Calculated properties

[r2SCANh] Mg40CdZn7N32 (Imm2): calculated energy band gap = 2.0 eV
[DFT (r2SCAN)] Li2Mg3Si2 (R3m): calculated energy band gap = 0.2 eV
[r2SCANh] TlAg7B24O40 (P1): calculated energy band gap = 3.2 eV
[evGW0] ordered Cd0.75Zn0.25S (P-43m): calculated energy band gap = 2.8 eV